First-principles data

At the rev-vdW-DF2 level, a 6-atom Sn cluster on Si(111), with one H on each top Si atom (lowest form found, unreacted with the surface) (remark: the same calculation in r2SCAN+rVV10 missed its lab check; rests on an intact structure that is metastable against reacting with the surface) shows a dissociation energy for loss of one atom as an isolated adatom of 2.73 eV, a splitting energy into 4-atom + 2-atom adsorbed clusters of 3.34 eV and a splitting energy into 3-atom + 3-atom adsorbed clusters of 3.62 eV.
At the RPBE level, the clean distorted cubic TaN(100) surface with an adsorbed Sb_6 cluster (most stable cluster geometry obtained, surface reaction not included) (remark: the same calculation in r2SCAN+rVV10 missed its lab check; a larger cell may hold a lower, longer shape; a cluster reacted with the surface in this method; a soft, vacancy-free slab, unlike the real crystal) shows a dissociation energy for loss of one atom as an isolated adatom of 0.89 eV.